{"compound": "Cl2 adsorbed on amorphous SiO2 with 4.1 OH per nm²", "system": "coverage 0.69 per nm², intact", "method": "r2SCAN+rVV10", "remark": "one small patch, and a learned potential made the glass; the surface is metastable, as it has a lower form", "shortest hydrogen bond (O-H···Cl, from the surface's H to the acceptor) [Å]": 2.35, "largest change in Cl-Cl bond length on adsorption [Å]": 0.017}